monoclinic Rb3Pb2NpS6 (space group C2/m); r2SCAN+rVV10; hole mass along the b-axis 1.2 mₑ; hole mass 6° off the a-axis 2.9 mₑ; effective hole mass along a direction tilted 6° from the normal to the a–b plane 22 mₑ
trigonal NaCaHoBr6 (space group P-31c); r2SCAN+rVV10 shifted to the HSE06 gap; n(0) 1.79; clamped-ion dielectric permittivity ε(∞) 3.22; n(589 nm) 1.83; birefringence in the long-wavelength limit 0.015; Δn(589 nm) 0.016; Abbe number V_d 32
tetragonal InTiMoO6 (space group P42nm); r2SCAN+U; electron band mass 3.10 mₑ
tetragonal BaNiAuP (space group P4/nmm); DFT-r2SCAN; Ni quadrupolar coupling magnitude 2.31 MHz; highest pure quadrupole resonance frequency of nickel 1.16 MHz; V_zz at the P nucleus 0.49 ×10²¹ V/m²; asymmetry parameter of the electric field gradient at P 0.00
cubic CaYAg6 (space group Pm-3); DFT-r2SCAN; occupation n_4d per Y atom 2.5; DOS-weighted average of E − E_F over occupied Y 4d states -2.13 eV; occupation n_4d per Ag atom 9.8; DOS-weighted average of E − E_F over occupied Ag 4d states -4.94 eV
tetragonal SrZn2Si2 (space group I4/mmm); DFT-r2SCAN; R(450 nm) 53 %; R(550 nm) 49 %; R(633 nm) 52 %; R(650 nm) 52 %
Ca2RhSi2 (space group C2/m); DFT-r2SCAN; interband imaginary permittivity ε″ at 0.5 eV 33; interband imaginary permittivity ε″ at 0.75 eV 25; interband imaginary permittivity ε″ at 1 eV 16; interband imaginary permittivity ε″ at 1.25 eV 13; interband imaginary permittivity ε″ at 1.5 eV 16; interband imaginary permittivity ε″ at 2 eV 15
orthorhombic Pd2Cu3Au (space group Cmmm); DFT-r2SCAN; g(E_F) 0.24 per eV per atom
orthorhombic Ca6Ag5Sb (space group Immm); DFT-r2SCAN; V_zz at the Sb nucleus -1.42 ×10²¹ V/m²; asymmetry parameter of the electric field gradient at Sb 0.89; Sb quadrupolar coupling magnitude 18.6 MHz; highest pure quadrupole resonance frequency of antimony 5.01 MHz
tetragonal Ba5InGa2 (space group I4/mcm); DFT-r2SCAN; unscreened plasma frequency 1.40 eV; RMS Fermi velocity 1.73 ×10⁵ m/s; bulk resistivity × electron mean free path 51.9 ×10⁻¹⁶ Ω m²; lowest Drude plasma frequency 1.04 eV; largest principal plasma frequency 1.55 eV; ρλ product along the best axis 45.9 ×10⁻¹⁶ Ω m²
monoclinic K3PuF6 (space group P21/c); r2SCAN+U; heat of formation -3.43 eV per atom
C16H11BrN2O3 (space group P-1); r2SCAN+rVV10; energy above the hull (EAH) 383 meV/atom; cohesive energy per atom 5.15 eV per atom; volumetric mass density 1.79 g/cc
tetragonal CsEuBi (space group P4/nmm); r2SCAN+rVV10; mean atomic volume 47.1 Å3/atom
PaOICl (space group R3m); r2SCAN+rVV10; C11 162 GPa; C12 81.0 GPa; C13 10.1 GPa; C33 35.5 GPa; C44 8.5 GPa; C14 1.2 GPa
monoclinic Na3Y2PuSe6 (space group C2/m); r2SCAN+rVV10 shifted to the HSE06 gap; calculated absorption threshold measured from the band-gap energy 0.38 eV; direct optical absorption onset E_onset at 10 μm⁻¹ 3.80 eV; direct optical absorption coefficient α at λ = 589 nm 0.00 per μm; theoretical maximum power conversion efficiency of a 0.5 μm thick solar cell from direct absorption 4.3 %
hexagonal NiZn3 (space group P63/mmc); DFT-r2SCAN; shear elastic modulus 49.8 GPa; modulus of elasticity in tension 133 GPa; Poisson coefficient 0.33; volumetric mass density 8.42 g/cc; bulk modulus B 134 GPa; A^U 0.28
tetragonal LiZnAsS4 (space group I-4); DFT-r2SCAN; heat of formation -0.64 eV per atom
KNaLiBr3 (space group P21/m); r2SCAN+rVV10; occupation n_3p per K atom 6.0; mean energy of the filled potassium 3p states measured from the valence band edge -11.81 eV; occupation n_4p per Br atom 5.7; mean energy of the filled bromine 4p states measured from the valence band edge -1.00 eV
cubic Mn3Ni9Ga4 (space group Pm-3m); DFT-r2SCAN; mean atomic volume 11.8 Å3/atom
tetragonal VNiRhGa (space group I-4m2); DFT-r2SCAN; interband imaginary permittivity ε″ at 3 eV 26; interband imaginary permittivity ε″ at 5 eV 11
C16H17ClN2O3 (space group P-1); r2SCAN+rVV10; electron band mass 4.20 mₑ
triclinic Y4MgMn3O12 (space group P-1); r2SCAN+U; Curie point 146 K; mean-field ordering temperature 270 K; Curie–Weiss θ 260 K; energy width of the spin-wave spectrum 79 meV; magnon stiffness 65 meV Å²; A_ex 1.3 pJ/m
monoclinic TaNbSi4 (space group C2/m); DFT-r2SCAN; interband imaginary permittivity ε″ at 3 eV 17; interband imaginary permittivity ε″ at 5 eV 21
trigonal RbKRhF6 (space group P3m1); DFT-r2SCAN; average QTAIM atomic volume of Rb 22.9 Å^3; average QTAIM atomic volume of K 19.2 Å^3; average QTAIM atomic volume of Rh 10.4 Å^3; average QTAIM atomic volume of F 14.3 Å^3
monoclinic K5OCl (space group C2/c); r2SCAN+rVV10; heat of formation -1.10 eV per atom
rhombohedral ErOCl (space group R-3m); r2SCAN+rVV10; energy separation between the two highest valence bands 0.30 eV
trigonal SrNiTeO6 (space group P312); r2SCAN+U shifted to the HSE06 gap; direct optical absorption onset E_onset at 1 μm⁻¹ 3.33 eV; calculated absorption threshold measured from the band-gap energy 0.12 eV; direct optical absorption onset E_onset at 10 μm⁻¹ 3.47 eV; direct optical absorption coefficient α at λ = 589 nm 0.00 per μm; theoretical maximum power conversion efficiency of a 0.5 μm thick solar cell from direct absorption 2.1 %
Ca4La2As3O2 (space group I4/mmm); DFT-r2SCAN; average QTAIM atomic volume of Ca 13.3 Å^3; average QTAIM atomic volume of La 24.5 Å^3; average QTAIM atomic volume of As 40.1 Å^3; average QTAIM atomic volume of O 15.9 Å^3
trigonal Pb3P6O6N8 (space group P-3); DFT-r2SCAN; energy above the hull (EAH) 0.0 meV/atom; cohesive energy per atom 4.82 eV per atom; volumetric mass density 5.92 g/cc; E_form (SOC) -1.117 eV per atom
La2Mg16Ru (space group R3m); DFT-r2SCAN; resistivity × MFP, worst axis 33.0 ×10⁻¹⁶ Ω m²
orthorhombic Ca2ZnMnO5 (space group Cmc21); r2SCAN+U; V_zz at the Zn nucleus 9.53 ×10²¹ V/m²; asymmetry parameter of the electric field gradient at Zn 0.86; Zn quadrupolar coupling magnitude 28.1 MHz; highest pure quadrupole resonance frequency of zinc 7.60 MHz; V_zz at the Mn nucleus -5.80 ×10²¹ V/m²; asymmetry parameter of the electric field gradient at Mn 0.58
tetragonal Hf3Pd (space group P4/mmm); DFT-r2SCAN; orbital-resolved DOS at E_F for Hf 5d (eV⁻¹ per Hf atom) 0.88; orbital-resolved DOS at E_F for Pd 4d (eV⁻¹ per Pd atom) 0.28